Relaxed structures from a DFT study of these cases:
- bis(hexafluoroacetylacetonato)copper adsorbed on methylated amorphous SiO2 (a model of SiOCH), with 2.8 Si-CH3 and 1.4 OH per nm²
- the reaction O-H* + Cu(hfac)2 → O-Cu(hfac)* + Hhfac (Cu(hfac)2 = bis(hexafluoroacetylacetonato)copper) on methylated amorphous SiO2 (a model of SiOCH), with 2.8 Si-CH3 and 1.4 OH per nm²

They can include metastable forms and reference structures, such as a clean host or a free molecule. Learned potentials proposed many of the starting structures, and made any amorphous part.

A slab (C13CuF6H40O114Si58, net moment 1 μB), relaxed in r2SCAN+rVV10 with the first 68 atoms held:
232
Lattice="16.9037 0 0 -0.0083 17.1644 0 0 0 35" pbc="T T F"
H 10.616 1.342 6
H 2.16 9.924 6
H 2.668 0.668 6.221
H 15.612 7.37 6.189
H 7.798 8.538 6.236
H 11.116 9.25 6.221
H 7.156 15.952 6.189
H 16.246 17.12 6.236
O 8.445 7.943 6.618
O 16.893 16.526 6.618
O 2.127 1.013 6.933
O 10.575 9.595 6.933
O 16.772 5.327 7.092
O 8.316 13.909 7.092
H 2.018 3.974 7.212
H 10.465 12.556 7.212
Si 10.798 1.414 7.449
Si 15.903 6.655 7.436
Si 2.342 9.997 7.449
Si 7.447 15.237 7.436
O 12.301 2.023 7.744
Si 9.534 8.569 7.654
O 3.845 10.606 7.744
Si 1.078 17.151 7.654
H 5.013 0.811 7.884
H 13.46 9.394 7.884
Si 1.007 4.649 8.027
Si 9.455 13.231 8.027
O 9.667 2.399 8.086
O 14.518 6.223 8.148
O 2.218 8.501 8.092
O 1.211 10.981 8.086
O 6.062 14.805 8.148
O 10.665 17.083 8.092
O 10.306 7.273 8.21
O 1.85 15.855 8.21
O 16.693 7.598 8.481
O 8.237 16.18 8.481
O 14.925 2.126 8.704
O 6.469 10.708 8.704
O 0.374 0.865 8.784
O 1.732 5.892 8.81
O 8.822 9.447 8.784
O 10.179 14.474 8.81
O 10.386 4.781 8.875
O 1.93 13.363 8.875
Si 13.327 1.973 9.001
O 0.263 3.551 8.951
Si 1.32 7.47 8.968
Si 4.871 10.555 9.001
O 8.71 12.133 8.951
Si 9.767 16.052 8.968
Si 16.445 2.143 9.301
Si 9.608 3.452 9.312
Si 10.824 6.255 9.347
Si 7.989 10.725 9.301
Si 1.152 12.034 9.312
Si 2.368 14.837 9.347
O 13.062 0.506 9.647
O 4.606 9.089 9.647
O 8.096 3.811 9.835
O 16.543 12.393 9.835
O 12.956 3.131 10.101
O 4.5 11.713 10.101
O 10.35 2.717 10.562
O 1.894 11.3 10.562
O 10.039 6.651 10.685
O 1.583 15.233 10.685
Si 5.179 0.868 9.332
Si 13.618 9.454 9.332
O 6.315 1.988 9.476
O 14.739 10.587 9.484
O 12.417 6.213 9.666
Si 14.008 6.526 9.672
O 3.96 14.796 9.663
Si 5.551 15.105 9.671
O 14.192 8.091 9.99
O 5.737 16.669 9.99
O 12.257 9.811 10.142
O 3.829 1.24 10.153
O 1.275 7.915 10.516
O 9.723 16.508 10.512
Si 7.003 2.903 10.584
Si 15.447 11.49 10.59
O 14.915 5.776 10.813
O 6.457 14.355 10.808
O 16.47 1.982 10.902
O 8.011 10.57 10.904
Si 13.211 0.097 11.211
Si 4.758 8.678 11.209
O 5.826 3.767 11.293
O 14.283 12.358 11.316
O 6.18 7.993 11.462
O 14.627 16.583 11.467
O 7.914 2.003 11.594
O 2.101 2.508 11.555
O 16.359 10.572 11.583
O 10.54 11.094 11.551
Si 3.28 1.397 11.672
Si 13.153 2.995 11.713
O 3.549 7.75 11.718
Si 11.717 9.982 11.663
Si 4.691 11.575 11.715
O 11.994 16.335 11.721
Si 9.477 2.361 11.921
Si 0.553 2.746 11.933
O 0.147 4.343 11.872
Si 1.015 10.942 11.919
Si 8.993 11.339 11.938
O 8.585 12.935 11.874
Si 10.425 16.68 11.949
O 14.629 3.523 12.047
Si 15.497 4.872 12.032
Si 1.982 8.096 11.952
Si 7.032 13.461 12.038
O 13.122 1.44 12.097
Si 10.062 7.368 12.128
O 4.665 10.019 12.093
O 6.161 12.113 12.056
Si 1.614 15.937 12.133
O 11.204 8.532 12.22
O 2.749 17.113 12.219
O 8.647 8.083 12.333
O 0.192 16.647 12.329
O 10.178 1.031 12.519
O 1.717 9.611 12.518
O 4.453 2.004 12.645
O 12.899 10.578 12.626
O 3.681 12.303 12.745
Si 5.18 3.468 12.759
O 12.16 3.738 12.751
Si 7.115 7.883 12.773
Si 13.623 12.039 12.774
Si 15.569 16.426 12.765
O 9.405 3.662 12.877
O 0.916 12.247 12.865
O 1.41 7.072 13.037
O 9.834 15.658 13.024
O 15.305 14.91 13.249
O 10.198 6.225 13.274
O 6.868 6.369 13.286
O 1.745 14.787 13.267
O 0.379 2.155 13.413
O 4.125 4.541 13.368
O 8.827 10.766 13.425
O 12.559 13.096 13.397
O 15.397 5.457 13.542
O 6.922 14.066 13.539
O 6.476 3.658 13.741
H 0.808 4.754 13.709
O 14.913 12.218 13.766
H 9.25 13.324 13.755
O 15.308 0.418 13.89
O 6.823 9.067 13.852
Si 9.685 4.837 13.958
Si 1.221 13.407 13.958
Si 6.842 5.144 14.347
Si 15.283 13.711 14.345
Si 12.214 3.657 14.416
Si 3.742 12.228 14.413
Si 16.171 1.68 14.49
Si 7.709 10.297 14.508
O 1.051 5.04 14.6
Si 1.634 6.57 14.573
O 9.502 13.646 14.631
Si 10.075 15.176 14.563
H 11.41 1.404 14.727
H 13.167 1.384 14.724
F 14.162 7.848 14.722
H 2.977 9.965 14.742
H 4.736 9.967 14.71
O 15.299 2.996 14.798
O 6.831 11.621 14.803
Si 14.983 4.597 14.902
O 13.362 4.662 14.941
Si 4.101 5.078 14.946
O 8.365 5.059 14.882
Si 6.487 13.216 14.903
O 4.867 13.262 14.923
O 16.804 13.65 14.883
O 11.674 15.073 14.906
O 10.838 4.34 14.955
O 3.22 6.442 14.955
O 2.35 12.867 14.951
Si 12.534 13.694 14.953
C 12.298 1.943 15.061
C 3.865 10.515 15.058
F 13.673 9.863 15.342
O 5.648 5.469 15.385
H 16.727 7.965 15.436
O 14.09 14.07 15.376
H 8.257 16.558 15.44
H 9.843 0.14 15.708
C 0.847 7.748 15.738
C 13.678 8.594 15.725
H 1.405 8.687 15.728
C 9.29 16.358 15.728
H 2.542 3.37 15.792
O 11.329 8.856 15.76
H 11.047 11.913 15.78
O 16.876 1.238 15.878
O 8.399 9.789 15.855
H 0.191 0.315 16.013
H 4.236 2.933 16.087
C 3.518 3.757 16.083
C 12.275 8.104 16.125
H 12.294 1.971 16.153
Cu 9.54 8.492 16.215
H 3.879 10.545 16.151
C 11.899 12.469 16.171
H 12.686 11.768 16.448
C 15.601 5.233 16.509
C 7.053 13.932 16.492
H 6.846 15.001 16.549
H 15.542 6.315 16.601
H 16.629 4.924 16.685
H 8.109 13.76 16.678
C 12.202 6.904 16.821
H 0.842 7.378 16.763
F 14.523 8.479 16.768
H 9.301 15.993 16.756
H 13.109 6.361 17.033
O 9.836 6.869 17.046
H 3.451 4.134 17.106
H 11.578 12.985 17.079
C 10.983 6.367 17.213
H 14.974 4.786 17.286
H 6.475 13.442 17.279
F 9.893 4.34 17.796
F 12.06 4.314 17.779
C 10.978 5.064 18.029
F 10.999 5.381 19.338

A slab (C18CuF12H42O116Si58, net moment 1 μB), relaxed in r2SCAN+rVV10 with the first 68 atoms held:
247
Lattice="16.9037 0 0 -0.0083 17.1644 0 0 0 35" pbc="T T F"
H 10.616 1.342 6
H 2.16 9.924 6
H 2.668 0.668 6.221
H 15.612 7.37 6.189
H 7.798 8.538 6.236
H 11.116 9.25 6.221
H 7.156 15.952 6.189
H 16.246 17.12 6.236
O 8.445 7.943 6.618
O 16.893 16.526 6.618
O 2.127 1.013 6.933
O 10.575 9.595 6.933
O 16.772 5.327 7.092
O 8.316 13.909 7.092
H 2.018 3.974 7.212
H 10.465 12.556 7.212
Si 10.798 1.414 7.449
Si 15.903 6.655 7.436
Si 2.342 9.997 7.449
Si 7.447 15.237 7.436
O 12.301 2.023 7.744
Si 9.534 8.569 7.654
O 3.845 10.606 7.744
Si 1.078 17.151 7.654
H 5.013 0.811 7.884
H 13.46 9.394 7.884
Si 1.007 4.649 8.027
Si 9.455 13.231 8.027
O 9.667 2.399 8.086
O 14.518 6.223 8.148
O 2.218 8.501 8.092
O 1.211 10.981 8.086
O 6.062 14.805 8.148
O 10.665 17.083 8.092
O 10.306 7.273 8.21
O 1.85 15.855 8.21
O 16.693 7.598 8.481
O 8.237 16.18 8.481
O 14.925 2.126 8.704
O 6.469 10.708 8.704
O 0.374 0.865 8.784
O 1.732 5.892 8.81
O 8.822 9.447 8.784
O 10.179 14.474 8.81
O 10.386 4.781 8.875
O 1.93 13.363 8.875
Si 13.327 1.973 9
O 0.263 3.551 8.951
Si 1.32 7.47 8.968
Si 4.871 10.555 9
O 8.71 12.133 8.951
Si 9.767 16.052 8.968
Si 16.445 2.143 9.301
Si 9.608 3.452 9.312
Si 10.824 6.255 9.346
Si 7.989 10.725 9.301
Si 1.152 12.034 9.312
Si 2.368 14.837 9.346
O 13.062 0.506 9.647
O 4.606 9.089 9.647
O 8.096 3.811 9.835
O 16.543 12.393 9.835
O 12.956 3.131 10.101
O 4.5 11.713 10.101
O 10.35 2.717 10.562
O 1.894 11.3 10.562
O 10.039 6.651 10.685
O 1.583 15.233 10.685
Si 5.177 0.867 9.33
Si 13.625 9.455 9.331
O 6.314 1.987 9.466
O 14.764 10.572 9.469
O 12.416 6.21 9.662
Si 14.005 6.525 9.67
O 3.96 14.795 9.662
Si 5.551 15.104 9.672
O 14.186 8.089 9.991
O 5.734 16.67 9.991
O 3.827 1.245 10.149
O 12.278 9.838 10.149
O 1.274 7.918 10.515
O 9.723 16.5 10.515
Si 7.004 2.897 10.576
Si 15.45 11.483 10.583
O 14.907 5.769 10.81
O 6.455 14.354 10.811
O 16.469 1.99 10.903
O 8.013 10.571 10.903
Si 13.208 0.1 11.213
Si 4.755 8.685 11.215
O 5.828 3.762 11.287
O 14.274 12.345 11.296
O 2.098 2.517 11.549
O 6.177 8.006 11.489
O 14.628 16.598 11.475
O 7.911 1.992 11.584
O 16.36 10.575 11.586
O 10.542 11.097 11.551
Si 3.273 1.4 11.665
Si 13.145 2.996 11.715
O 3.547 7.754 11.719
Si 11.723 9.988 11.666
Si 4.69 11.582 11.715
O 11.994 16.332 11.72
Si 9.471 2.354 11.917
Si 0.551 2.757 11.934
O 0.135 4.351 11.882
Si 1.979 8.101 11.95
Si 1.015 10.946 11.919
Si 8.995 11.338 11.938
O 8.585 12.934 11.877
Si 15.483 4.875 12.038
Si 7.031 13.459 12.041
Si 10.426 16.672 11.953
O 13.108 1.442 12.098
O 14.618 3.522 12.061
Si 10.065 7.371 12.125
O 4.658 10.026 12.098
O 6.164 12.108 12.056
Si 1.608 15.943 12.13
O 11.209 8.531 12.193
O 2.745 17.117 12.212
O 8.651 8.09 12.324
O 0.192 16.663 12.326
O 10.171 1.025 12.517
O 1.716 9.614 12.516
O 4.448 2.001 12.641
O 12.893 10.586 12.647
Si 5.18 3.46 12.748
O 12.144 3.735 12.75
O 3.684 12.323 12.738
Si 7.13 7.878 12.785
Si 13.621 12.049 12.761
Si 15.57 16.451 12.775
O 9.379 3.657 12.873
O 0.921 12.25 12.867
O 1.403 7.079 13.034
O 9.847 15.651 13.034
O 10.19 6.212 13.256
O 6.896 6.351 13.27
O 1.735 14.796 13.265
O 15.309 14.937 13.267
O 0.388 2.17 13.417
O 4.13 4.541 13.351
O 8.831 10.759 13.422
O 12.567 13.126 13.363
O 15.367 5.477 13.54
O 6.919 14.06 13.542
O 6.477 3.646 13.734
H 0.788 4.765 13.726
O 14.913 12.234 13.748
H 9.236 13.326 13.739
O 15.314 0.451 13.895
Si 9.689 4.831 13.944
O 6.853 9.03 13.906
Si 1.218 13.415 13.958
Si 6.841 5.131 14.329
Si 15.281 13.722 14.344
Si 12.201 3.635 14.415
Si 3.738 12.235 14.406
Si 16.184 1.707 14.504
Si 7.733 10.287 14.517
H 11.432 1.357 14.643
O 1.044 5.059 14.611
Si 1.632 6.586 14.57
H 2.976 9.959 14.64
O 9.48 13.632 14.622
Si 10.066 15.159 14.575
H 13.186 1.382 14.744
F 12.741 7.605 14.725
O 15.338 3.035 14.831
H 4.731 9.979 14.757
O 6.859 11.612 14.812
Si 14.964 4.626 14.911
O 8.365 5.048 14.899
Si 4.092 5.079 14.925
O 3.224 6.449 14.933
O 2.355 12.888 14.948
O 4.879 13.24 14.932
Si 6.499 13.205 14.91
O 16.801 13.649 14.882
Si 12.537 13.67 14.941
O 11.656 15.035 14.944
C 12.284 1.913 15.038
O 10.821 4.317 14.951
O 13.344 4.632 14.954
C 3.828 10.515 15.034
F 11.221 9.099 15.12
O 5.646 5.468 15.364
O 14.085 14.066 15.375
H 8.246 16.546 15.441
H 16.748 8.007 15.457
H 9.831 0.129 15.702
H 2.546 3.356 15.746
C 0.871 7.776 15.742
C 12.037 8.223 15.687
H 1.443 8.707 15.721
C 9.278 16.348 15.731
H 10.999 11.938 15.782
O 16.897 1.246 15.881
O 8.492 9.816 15.853
H 0.174 0.317 16.023
H 12.217 1.922 16.127
H 4.236 2.951 16.104
C 3.506 3.762 16.064
H 3.748 10.539 16.123
H 12.695 11.551 16.124
C 11.957 12.356 16.086
H 8.276 8.957 16.232
O 10.029 7.128 16.334
C 15.544 5.368 16.483
H 15.334 6.438 16.526
C 11.274 7.181 16.528
F 12.917 8.895 16.456
C 7.055 13.922 16.502
H 16.606 5.211 16.647
H 6.833 14.987 16.565
H 8.112 13.761 16.694
H 0.879 7.409 16.769
H 9.29 15.992 16.762
H 3.39 4.149 17.08
H 11.856 12.754 17.099
Cu 8.866 5.891 17.213
O 7.461 7.25 17.151
F 5.991 9.397 17.168
H 14.998 4.879 17.291
F 4.264 8.094 17.311
H 6.479 13.42 17.284
C 12.037 6.391 17.379
H 13.093 6.588 17.473
C 6.376 7.128 17.785
C 5.469 8.371 17.832
O 7.69 4.556 17.903
O 10.292 4.902 18.021
C 11.484 5.301 18.041
F 12.887 3.405 18.088
F 5.91 2.535 18.221
C 6.567 4.796 18.415
C 5.887 6.007 18.446
C 12.424 4.404 18.865
H 4.93 6.069 18.94
C 5.936 3.561 19.078
F 5.279 8.753 19.108
F 13.485 5.082 19.327
F 4.681 3.788 19.493
F 11.794 3.862 19.902
F 6.661 3.197 20.142
